Simulation summary

With r2SCAN+rVV10, we obtain for a freestanding HfO$_2$ membrane with (011) faces and 12 cation layers, derived from the polar oIII polymorph (Pca2_1) (polar along c, each face carrying 3 H$_2$O per 37 Å² cell, with 1 H⁺ fewer on the positive face and 1 more on the negative face) (remark: not checked against measurements; some molecules are loosely bound and turn easily; sensitive to the arrangement of H) a vacuum level at the polarization's positive face minus that at its negative face of 0.07 eV and a change in ionisation energy from the bare film (from the bulk band edge, mean of both faces) of -0.14 eV.